Calculated properties

[r2SCAN] tetragonal Sc₈OsV₇O₃₂ in I-4: D_calc = 4.69 g cm⁻³, atomisation energy per atom = 6.38 eV atom⁻¹
[RPBE] orthorhombic Ba₇In₃O₂(010) in Cmmm: RPBE adsorption energy of H = -0.58 eV
[r2SCAN] LaEu4O5 in I4/mmm: mean atomic volume = 16.3 Å³/atom
[r2SCAN] La2RhSi3 in P6/mmm: E_f = -0.99 eV atom⁻¹
[HSE06+D3] orthorhombic CuCdGaS₃ in C222₁: calculated smallest direct gap = 2.04 eV, calculated band gap including spin-orbit coupling = 2.04 eV, D_calc = 4.69 g cm⁻³, decomposition energy (negative if stable) = 21 meV atom⁻¹
[r2SCAN] Sc8In7IrF48 in R-3: D_calc = 3.92 g cm⁻³, decomposition energy (negative if stable) = 4 meV atom⁻¹, atomisation energy per atom = 4.98 eV atom⁻¹
[r2SCAN+rVV10] tetragonal Ag₂CdGeS₄ in I-4: E_f = -0.43 eV atom⁻¹
[r2SCAN] hexagonal Cu₆ZnGe in P-6m2: E_f = -0.03 eV atom⁻¹